Simulation summary

We ran DFT (r2SCAN) on interstitial Co in SrGe4O9 in P321 and found that its relaxation volume of one Co interstitial is 10.9 Å³ and its change in the cell's net magnetic moment due to a single cobalt interstitial is 3 μB.
When SmZnPO in R-3m is calculated with r2SCAN+rVV10, the heat of formation is -2.09 eV atom⁻¹.